Calculated properties

Calculations on CsTl3Sn4TeS5 in P2_1 with r2SCAN+rVV10 yield a volume of 30.8 Å³ per atom.